[HSE06 on r2SCAN geometries] amorphous In-Ga mixed oxide with a molar In-to-Ga ratio of 3:1, In atom (bonded to 5 O at 2.07 to 2.18 Å), pristine structure from quench run 3 (remark: such values missed their lab check, which had only other elements; a learned potential made the glass): QCC C_Q for In-115 = -220 MHz
[HSE06 on r2SCAN geometries] amorphous 10:1:1 indium-gallium-zinc oxide, In atom (bonded to 5 O at 2.08 to 2.43 Å), pristine structure from quench run 3 (remark: such values missed their lab check, which had only other elements; a learned potential made the glass): QCC C_Q for In-115 = -247 MHz
[DFT (r2SCAN)] amorphous 2:2:1 indium-gallium-zinc oxide, In atom (bonded to 6 O at 2.12 to 2.48 Å), pristine structure from quench run 5 (remark: such values missed their lab check, which had only other elements; a learned potential made the glass): QCC C_Q for In-115 = -191 MHz, quadrupolar asymmetry = 0.45
[HSE06 on r2SCAN geometries] amorphous 5:1:6 indium-gallium-zinc oxide, In atom (bonded to 4 O; 3.77 Å from the defect) at interstitial H (charge +1; as a hydroxyl; nearest metals In at 2.5 Å, In at 2.7 Å, In at 2.7 Å, Zn at 2.8 Å and Zn at 3.0 Å) (remark: such values missed their lab check, which had only other elements; a learned potential made the glass): QCC C_Q for In-115 = 324 MHz
[LAK on r2SCAN geometries] amorphous 2:1:1 indium-gallium-zinc oxide, In atom (bonded to 5 O and 1 H; to 6 O without the defect; 2.12 Å from the defect) at an O vacancy holding one H (charge +1; as H on metal; the missing O was bonded to 2 In and 2 Zn; nearest metals Zn at 2.0 Å, In at 2.2 Å, In at 2.2 Å, Zn at 2.5 Å and Zn at 3.5 Å) (remark: such values missed their lab check, which had only other elements; a learned potential made the glass): QCC C_Q for In-115 = -103 MHz
[LAK on r2SCAN geometries] amorphous 3:1:2 indium-gallium-zinc oxide, In atom (with a share of the trapped electrons; neighbours O at 2.10, 2.12, 2.13 and 2.42 Å; nearest metal In at 2.67 Å; 2.7 Å from the defect) at interstitial H (charge -1; as a hydroxyl; nearest metals Zn at 2.5 Å, Ga at 2.6 Å, Zn at 2.6 Å, Zn at 2.6 Å and In at 2.7 Å) (remark: such values missed their lab check, which had only other elements; a learned potential made the glass; it may ionize in a larger cell; metals trap two of the electrons, and in HSE06 such forms are almost never as stable as charge +1; includes a lasting rearrangement of the glass): QCC C_Q for In-115 = 290 MHz, quadrupolar asymmetry = 0.81
[LAK on r2SCAN geometries] amorphous 4:1:1 indium-gallium-zinc oxide, In atom (bonded to 6 O; 3.32 Å from the defect) at an O vacancy holding one H (charge -1; as H on metal; the missing O was bonded to 3 In and 1 Ga; nearest metals In at 1.6 Å, In at 1.7 Å, In at 2.5 Å, In at 3.3 Å and In at 3.4 Å) (remark: such values missed their lab check, which had only other elements; a learned potential made the glass; it may ionize in a larger cell; metals trap two of the electrons, and in HSE06 such forms are almost never as stable as charge +1): QCC C_Q for In-115 = 273 MHz
[r2SCAN with semicore states] low-density amorphous InGaZnO₄ (5.24 g/cm³), In atom (bonded to 6 O at 2.11 to 2.40 Å), pristine structure from quench run 1 (remark: such values missed their lab check, which had only other elements; a learned potential made the glass; the sign means little, as η is near 1): QCC C_Q for In-115 = -111 MHz
[HSE06 on r2SCAN geometries] amorphous 3:1:1 indium-gallium-zinc oxide, In atom (bonded to 5 O; 3.88 Å from the defect) at an O vacancy (charge +2; the missing O was bonded to 2 In, 1 Ga and 1 Zn; nearest metals Zn at 2.1 Å, In at 2.5 Å, In at 2.5 Å, Ga at 2.7 Å and In at 3.5 Å) (remark: such values missed their lab check, which had only other elements; a learned potential made the glass; includes a lasting rearrangement of the glass): QCC C_Q for In-115 = 272 MHz
[HSE06 on r2SCAN geometries] amorphous In-Zn mixed oxide with a molar In-to-Zn ratio of 2:1, In atom (bonded to 5 O; 3.00 Å from the defect) at an O vacancy (charge 0; the missing O was bonded to 3 In and 1 Zn; nearest metals In at 1.7 Å, Zn at 1.8 Å, In at 2.2 Å, In at 3.0 Å and In at 3.3 Å) (remark: such values missed their lab check, which had only other elements; a learned potential made the glass; it may ionize in a larger cell): QCC C_Q for In-115 = -355 MHz
[HSE06 on r2SCAN geometries] amorphous In-Ga mixed oxide with a molar In-to-Ga ratio of 1:5, In atom (bonded to 6 O; 3.35 Å from the defect) at an O vacancy (charge 0; the missing O was bonded to 2 In and 2 Ga; nearest metals In at 2.0 Å, In at 2.0 Å, Ga at 2.1 Å, Ga at 2.5 Å and Ga at 3.1 Å) (remark: such values missed their lab check, which had only other elements; a learned potential made the glass): QCC C_Q for In-115 = -439 MHz
[r2SCAN with semicore states] amorphous 3:2:1 indium-gallium-zinc oxide, In atom (bonded to 6 O at 2.10 to 2.27 Å), pristine structure from quench run 1 (remark: such values missed their lab check, which had only other elements; a learned potential made the glass): QCC C_Q for In-115 = 163 MHz